Simulation summary

| Compound | Space group | System | Functional | Remark | Result |
|---|---|---|---|---|---|
| Mg3Si6P8 | P4332 | Ge on P's site, site 8c at 0.35 0.35 0.35 | r2SCAN with HSE06 band edges | - | number of unpaired electrons (q = +1) 0.00; number of unpaired electrons (q = 0) 1; number of unpaired electrons (q = -1) 0.00 |
| SnTiO₃ | P2₁/m, no. 11 | vanadium on the titanium site | r2SCAN+rVV10 with HSE06 band edges | further charges may be stable | number of unpaired electrons (q = +1) 0.00; number of unpaired electrons (q = 0) 1; number of unpaired electrons (q = -1) 2; number of unpaired electrons (q = -3) 2 |
| Mg2SiO4 | Cmc21 | interstitial O | r2SCAN with HSE06 band edges | - | number of unpaired electrons (q = +2) 0.00; number of unpaired electrons (q = 0) 0.00; number of unpaired electrons (q = -1) 1; number of unpaired electrons (q = -2) 0.00 |
| silicon carbide (SiC) | P3m1, no. 156 | aluminum on the silicon site, Wyckoff position 1b at (1/3, 2/3, 0.2) | r2SCAN with HSE06 band edges | further charges may be stable | number of unpaired electrons (q = 0) 1; number of unpaired electrons (q = -1) 0.00 |
| AlCa₃P₃ | Pnma, no. 62 | magnesium on the aluminum site | r2SCAN with HSE06 band edges | further charges may be stable | number of unpaired electrons (q = 0) 1; number of unpaired electrons (q = -1) 0.00 |
| β-zinc diphosphide | - | selenium on the phosphorus site, atomic position 4e: 0.38, 0.57, 0.72 | r2SCAN with HSE06 band edges | - | number of unpaired electrons (q = +1) 0.00; number of unpaired electrons (q = 0) 1; number of unpaired electrons (q = -1) 0.00 |
| MgNa₄TeO₆ | C2, no. 5 | magnesium-on-sodium antisite defect, 2b (0, 0.16, 0.5) | r2SCAN with HSE06 band edges | further charges may be stable | number of unpaired electrons (q = +1) 0.00; number of unpaired electrons (q = 0) 1 |
| AuAgO₂ | P2₁/c, no. 14 | fluorine on the oxygen site | r2SCAN with HSE06 band edges | - | number of unpaired electrons (q = +1) 0.00; number of unpaired electrons (q = 0) 1; number of unpaired electrons (q = -1) 0.00 |
| geikielite (MgTiO3) | R-3 | Ni on Mg's site | r2SCAN with HSE06 band edges | further charges may be stable | number of unpaired electrons (q = +4) 0.00; number of unpaired electrons (q = +2) 0.00; number of unpaired electrons (q = +1) 1; number of unpaired electrons (q = 0) 2; number of unpaired electrons (q = -1) 1 |
| bismuth platinate pyrochlore | - | native platinum interstitial | r2SCAN with HSE06 band edges | - | number of unpaired electrons (q = +2) 0.00; number of unpaired electrons (q = +1) 1; number of unpaired electrons (q = 0) 0.00; number of unpaired electrons (q = -3) 1 |
| huntite-type YAB | - | beryllium on the boron site, atomic position 9e: 0.56, 0, 0.5 | r2SCAN with HSE06 band edges | further charges may be stable | number of unpaired electrons (q = 0) 1; number of unpaired electrons (q = -1) 0.00 |
| Li2HfF6 | P-31m | Sc on Hf's site | r2SCAN with HSE06 band edges | further charges may be stable | number of unpaired electrons (q = 0) 1; number of unpaired electrons (q = -1) 0.00 |